Computed values

hybrid DFT (HSE06) gives MgZnSn3O8 in P63mc a theoretical bandgap energy of 3.7 eV.

hybrid DFT (HSE06) gives Pd3RuO8 in R-3m a theoretical bandgap energy of 1.1 eV.

r2SCAN+rVV10 predicts that Nb2O3F3 in C2/c has a theoretical bandgap energy of 0.0 eV.

DD-RSH-CAM with spin-orbit coupling gives cesium stannate in C2/m a theoretical bandgap energy of 6.3 eV.

hybrid DFT (HSE06) gives Cs2SnTe3 in Pbca a theoretical bandgap energy of 1.5 eV.

TASK predicts that Ba9La2Ti12O36 in Cm has a theoretical bandgap energy of 3.1 eV.

DD-RSH-CAM with spin-orbit coupling predicts that Sr2AuScO4 in Imma has a theoretical bandgap energy of 3.9 eV.

hybrid DFT (HSE06) predicts that Ag3Ge5P6 in I-43m has a theoretical bandgap energy of 0.9 eV. As measured, Ag3Ge5P6 (I-43m) has a band gap of 0.76 eV (single crystal, p-type).

hybrid DFT (HSE06) gives MgHgSi2P4 in I-4 a theoretical bandgap energy of 2.2 eV.

r2SCAN+rVV10 predicts that AgCdGa6Te10 in C2 has a theoretical bandgap energy of 1.3 eV.

DFT (r2SCAN) gives Be2TeS in I-42d a theoretical bandgap energy of 2.6 eV.

DFT (r2SCAN) predicts that MgHg2ZnSe4 in I-42m has a theoretical bandgap energy of 0.7 eV.

hybrid DFT (HSE06) predicts that (NO)(B2F7) in P21 has a theoretical bandgap energy of 5.1 eV.

r2SCAN+rVV10 predicts that Cu2ZnGeTe4 in Pc has a theoretical bandgap energy of 0.2 eV.

DFT (r2SCAN) gives Ru2AlGe in Fm-3m a theoretical bandgap energy of 0.0 eV.

PBE0 gives CsRb2Hf3Ge3TaO16 in Cm a theoretical bandgap energy of 6.0 eV.